Simulation summary

Cs2Li4UO6 (P-3m1) by r²SCAN → formation energy from the elements -2.29 eV/atom
Au3Cu3Sn2 (Pmmm) by PET-OMat-S (machine-learned potential) → formation energy from the elements -0.02 eV/atom
Re2GaC (P6_3/mmc) by HSE06 (remark: doubtful: it includes the strain energy of another functional's geometry) → formation energy from the elements 0.35 eV/atom
GeS (Pmma) by LDA → formation energy from the elements -0.26 eV/atom [experiment: GeS (orthorhombic, Pnma): formation enthalpy -69 kJ/mol, or -0.358 eV/atom]
Cu3Sb (Pm-3m) by r²SCAN → formation energy from the elements 0.10 eV/atom [experiment: Cu3Sb (phase not stated): formation enthalpy -0.0271 eV/atom (298 K)]
Sc3Sb2Te (C2/c) by optB88-vdW (remark: doubtful: it includes the strain energy of another functional's geometry) → formation energy from the elements -1.10 eV/atom
B5P2AsSb2 (P1), P1 chemical order, 44% hetero-pairs by AM05 (remark: doubtful: it includes the strain energy of another functional's geometry) → formation energy from the elements 0.03 eV/atom
Ga2Al4N3As3 (P3m1) by r2SCAN+D3(BJ) (remark: doubtful: it includes the strain energy of another functional's geometry) → formation energy from the elements -0.52 eV/atom